DFT results

Crystal; Space group; System; Functional; Remark; Result
underdense amorphous InGaZnO₄ of density 5.24 g/cm³; -; "In atom (bonded to 5 O; 2.78 Å from the defect) at interstitial H (charge -1; as a hydroxyl; nearest metals In at 2.6 Å, In at 2.6 Å, Ga at 2.7 Å, Ga at 2.8 Å and In at 2.8 Å)"; r2SCAN; "not checked against measurements; a learned potential made the glass; metals trap two of the electrons, and in HSE06 such forms are almost never as stable as charge +1; without the cell's charged background, about 0.2 eV higher per unit of positive charge; with the core hole its sign may differ"; "initial-state indium 1s core-electron binding energy minus its mean value in the film without defects 0.26 eV; defect-induced initial-state shift in the In 1s binding energy of the same atom -0.11 eV"
cubic Y2O3; Ia-3; interstitial O next to interstitial O, charge -2; r2SCAN; such values missed their lab check, which had only other elements; ΔE_B(Y 3d) w.r.t. perfect bulk (initial-state approx., 1 atom, 4.3 Å from defect center) -0.70 eV
clean (100) surface of TiN; -; Ti atom (bonded to 4 Cl, and to N of the surface) of intact adsorbed TiCl4, coverage 0.86 per nm²; PBEsol ΔSCF on r²SCAN+rVV10 geometries; "its lab check passed, but had no case like this; less sure for a transition metal in a compound"; Ti 2p3/2 chemical shift referenced to the substrate's own Ti 2p3/2 line 0.08 eV
bixbyite In₂O₃; Ia3̄; complex of an indium monovacancy and a nitrogen-on-oxygen substitution, charge +2, on the In site with 6 O at 2.13 to 2.23 Å, atom: In with 5 O at 2.07 to 2.17 Å, 2.3 Å from the defect; PBEsol ΔSCF on r²SCAN geometries; such values missed their lab check, which had only other elements; "In 3d core-level shift relative to the same site in the perfect crystal 1.06 eV; ΔE_B(In 3d) relative to the perfect-crystal In site average 1.07 eV"
Cl substituting for Ti at the coincidence interface of C54 TiSi2(001) with bcc Ta(110); -; one solute atom per 1.18 nm², matched at 6:15 surface cells, rotated by 10.7°, Ta strained by 1.6% and 0.2%, with a the shortest axis and c the longest; r2SCAN; "this method missed its lab check; an idealized interface, with no sites tried inside the Ta; the conductor would break within itself first"; "Rice-Wang change in work of separation per solute atom, solute on the Ta fracture surface (negative if embrittling) -3.92 eV; change in work of separation per area for cleavage that leaves the solute on tantalum -0.53 J/m2"
Al₂O₃; -; recoiling Al atom, corundum structure, bonded to 6 O, 190-atom cell at 0 K, kicked along [1 -0.1 -0.9 0.02], 42° from pointing at a bonded neighbour, on a line that passes 0.5 Å from the Al atom 2.8 Å ahead; r²SCAN molecular dynamics; "this method missed its lab check in oxides; from the kinematics of one head-on collision with a free atom"; "minimum xenon ion kinetic energy to reach the recoil threshold for any stable defect 150 eV; minimum electron kinetic energy to reach the recoil threshold for any residual lattice damage 641 keV"
Cl substituting for Ni at the Σ3 (111)[1-10] symmetric tilt grain boundary in CsCl-type NiAl; -; substituting for Ni 0.6 Å from the boundary plane, one solute atom per 0.57 nm²; r2SCAN; not checked against measurements; E_seg relative to a substitutional site in bulk NiAl (negative if bound) -1.70 eV
a-Al₅Mo; -; melt-quenched; r²SCAN on PBEsol geometries; a learned potential made the glass; "DOS at E_F 0.37 states/(eV atom); energy above the R-3c crystal 0.214 eV/atom"